Computed values

| crystal | symmetry | case | theory | result |
|---|---|---|---|---|
| tetragonal AgAuF₆Pd(101) surface | P4₂nm | top layer AgF, then F, from the bulk band edges | hybrid DFT (HSE06) | E_vac − E_CBM 7.02 eV |
| tetragonal SrZrO3 | I4/mcm | (001) surface, ending in ZrO2 over SrO and, on the other side, ending in SrO over ZrO2 | DFT (r2SCAN) | mean surface energy γ 1.27 J/m²; energy of occupied surface states above the valence band maximum 0.78 eV; mean direction-averaged surface stress (tensile positive) 0.7 N/m |
| monoclinic P₂SSe₃Y₆(001) surface | C2/m | top layer S, then Y | DFT (r2SCAN) | vacuum work function 3.49 eV |
| rhombohedral C₄CaMg₃O₁₂ | R32 | lithium substituting for magnesium (Li_Mg) | r2SCAN with HSE06 band edges | number of unpaired electrons per defect of charge +1 2; number of unpaired electrons per defect of charge 0 1; number of unpaired electrons per defect of charge -1 0.00 |